Calculated properties

Compound  Case  Functional  Remark  Result
Y-doped polar orthorhombic Hf0.5Zr0.5O2 (Pca2₁) with Y on 6.25% of cation sites and charge-compensating vacancies on 1.56% of O sites  (001) growth plane, +3% biaxial strain, disorder represented by a single quasi-random Hf15Zr15Y2O63 supercell  r2SCAN+rVV10  -  mean BEC of Y 3.94 e; mean BEC of Hf 5.21 e; mean BEC of Zr 5.28 e; mean BEC of O -2.62 e
t-phase ZrO2 (P42/nmc) with 6.25 cation % Y filled layer by layer into adjacent cation planes stacked along [010] of the polar phase and compensating vacancies at 1.56% of the O positions  unstrained Zr30Y2O63 supercell  r2SCAN+rVV10  -  mean BEC of Y 4.01 e; mean BEC of Zr 5.42 e; mean BEC of O -2.71 e
polar orthorhombic (Pca21) HfO2 with Y on 6.25% of the cation sites and compensating vacancies on 1.56% of the O sites  (001) film at +3% biaxial strain, one quasi-random Hf30Y2O63 cell  r2SCAN+rVV10  -  mean BEC of Y 3.93 e; mean BEC of Hf 5.16 e; mean BEC of O -2.58 e
monoclinic (P21/c) HfO2 with Y on 6.25% of the cation sites and Ta on 6.25% of the cation sites  clamped to the polar phase's (001) plane at 0% biaxial strain, in its own lowest orientation, one quasi-random Hf28Y2Ta2O64 cell  r2SCAN+rVV10  -  mean BEC of Y 3.96 e; mean BEC of Hf 5.15 e; mean BEC of Ta 6.19 e; mean BEC of O -2.57 e
yttrium and tungsten co-doped tetragonal-phase ZrO2 (P42/nmc), at 12.5% and 6.25% of cation sites, respectively  unstressed, disorder represented by a single Zr26Y4W2O64 quasirandom cell  r2SCAN+rVV10  the tetragonal cell is distorted, and is tetragonal only on average  mean BEC of Y 4.01 e; mean BEC of Zr 5.46 e; mean BEC of W 6.59 e; mean BEC of O -2.67 e
Y-doped, O-deficient tetragonal ZrO2 (P42/nmc) with Y on 6.25% of cation sites and compensating vacancies on 1.56% of O sites  unstressed, disorder represented by a single Zr30Y2O63 quasirandom cell  r2SCAN+rVV10  -  mean BEC of Y 3.99 e; mean BEC of Zr 5.42 e; mean BEC of O -2.71 e
tetragonal Y:HfO2 (space group P42/nmc) with 12.5% Y on the cation sublattice, 3.12% compensating vacancies on the O sublattice and sequential dopant filling of adjacent cation layers perpendicular to the polar phase's c axis  unstrained Hf28Y4O62 supercell  r2SCAN+rVV10  the tetragonal cell is distorted, and is tetragonal only on average  mean BEC of Y 3.96 e; mean BEC of Hf 5.18 e; mean BEC of O -2.60 e
P21/c Hf0.5Zr0.5O2 with 6.25% of the cations replaced by Y, charge-balanced by O vacancies at 1.56% site concentration  unstressed, disorder represented by a single Hf15Zr15Y2O63 quasirandom cell  r2SCAN+rVV10  -  mean BEC of Y 3.91 e; mean BEC of Hf 5.13 e; mean BEC of Zr 5.22 e; mean BEC of O -2.59 e
polar orthorhombic (Pca21) Hf0.5Zr0.5O2 with Y on 6.25% of the cation sites and Ta on 6.25% of the cation sites  (001) film at 0% biaxial strain, one quasi-random Hf14Zr14Y2Ta2O64 cell  r2SCAN+rVV10  -  mean BEC of Y 4.01 e; mean BEC of Hf 5.25 e; mean BEC of Zr 5.34 e; mean BEC of Ta 6.23 e; mean BEC of O -2.64 e
monoclinic (P21/c) HfO2 with Y on 12.5% of the cation sites, Si on 6.25% of the cation sites and compensating vacancies on 3.12% of the O sites  stress-free, one quasi-random Hf26Y4Si2O62 cell  r2SCAN+rVV10  -  mean BEC of Y 3.89 e; mean BEC of Hf 5.04 e; mean BEC of Si 3.91 e; mean BEC of O -2.49 e